According to LAK on r2SCAN geometries, an O atom (bonded to 2 In and 2 Zn; 3.29 Å from the defect) at interstitial H (charge +1; as a hydroxyl; nearest metals Zn at 2.3 Å, Zn at 2.6 Å, Zn at 2.6 Å, Zn at 2.7 Å and Ga at 2.8 Å) in glassy InGaZnO4 (remark: such values missed their lab check; a learned potential made the glass) has a ¹⁷O NMR quadrupolar coupling parameter C_Q of -3.01 MHz.
According to DFT (r2SCAN), an O atom (of a hydroxyl; neighbours In at 2.13 Å (which has 4 O), In at 2.39 Å (6 O), In at 2.57 Å (6 O); H at 0.968 Å; 0.97 Å from the defect) at interstitial H (charge +1; as a hydroxyl; nearest metals In at 2.6 Å, In at 2.8 Å, In at 2.8 Å, In at 3.0 Å and Ga at 3.1 Å) in amorphous In-Ga-Zn oxide (In:Ga:Zn = 2:1:1) (remark: such values missed their lab check; a learned potential made the glass) has a ¹⁷O NMR quadrupolar coupling parameter C_Q of -6.56 MHz and a quadrupole asymmetry parameter η of 0.80.
At the LAK on r2SCAN geometries level, an O atom (bonded to 3 In at 2.05 to 2.08 Å) in amorphous In-Ga-Zn-O (In:Ga:Zn = 3:1:2) (defect-free, quenched sample 2) (remark: such values missed their lab check; a learned potential made the glass) shows a ¹⁷O NMR quadrupolar coupling parameter C_Q of 4.03 MHz.
According to DFT (r2SCAN), an O atom (bonded to 1 In, 1 Ga and 2 Zn at 1.92 to 2.19 Å) in amorphous In-Ga-Zn-O (In:Ga:Zn = 1:1:2) (defect-free, quenched sample 1) (remark: such values missed their lab check; a learned potential made the glass) has a ¹⁷O NMR quadrupolar coupling parameter C_Q of 2.39 MHz and a quadrupole asymmetry parameter η of 0.88.
At the LAK on r2SCAN geometries level, an O atom (bonded to 3 In; 3.59 Å from the defect) at an O vacancy holding two H (charge +2; as one H on metal and a hydroxyl; the missing O was bonded to 1 In and 2 Ga; nearest metals In at 1.8 Å, Ga at 1.8 Å, Ga at 2.7 Å, Ga at 2.9 Å and Ga at 3.5 Å) in amorphous ternary oxide containing indium and gallium in a mole ratio of 3 to 1 (remark: such values missed their lab check; a learned potential made the glass) shows a ¹⁷O NMR quadrupolar coupling parameter C_Q of 2.43 MHz.
At the LAK on r2SCAN geometries level, an O atom (bonded to 3 In; to 4 In without the defect; 2.26 Å from the defect) at an O vacancy (charge +2; the missing O was bonded to 4 In; nearest metals In at 2.2 Å, In at 2.5 Å, In at 2.6 Å, In at 2.6 Å and In at 3.7 Å) in amorphous In-Ga-Zn-O (In:Ga:Zn = 10:1:1) (remark: such values missed their lab check; a learned potential made the glass) shows a ¹⁷O NMR quadrupolar coupling parameter C_Q of 5.12 MHz.
At the DFT (r2SCAN) level, an O atom (bonded to 1 In and 3 Zn at 1.93 to 2.17 Å) in amorphous In-Ga-Zn oxide (In:Ga:Zn = 5:1:6) (defect-free, quenched sample 3) (remark: such values missed their lab check; a learned potential made the glass) shows a ¹⁷O NMR quadrupolar coupling parameter C_Q of -2.07 MHz and a quadrupole asymmetry parameter η of 0.72.